DFT results

| compound | symmetry | experiment | theory | result |
|---|---|---|---|---|
| CoNi | Pm$\bar{3}$m | CoNi (Fm-3m): ordered moment 1.8 μB (for Co, neutron diffraction) | LDA | density of states within about 0.2 eV of the Fermi energy 1.849 states/eV per atom; average electron speed at the Fermi level 2.079 10⁵ m/s; spin polarisation near the Fermi level -79.13 %; highest spin magnetic moment among all atomic sites 1.600 μ_B |
| MgCu$_{3}$O$_{4}$ | P3m1 | - | GGA-PBEsol | density of states within about 0.2 eV of the Fermi energy 0.936 states/eV per atom; spin polarisation near the Fermi level -3.43 %; highest spin magnetic moment among all atomic sites 0.064 μ_B |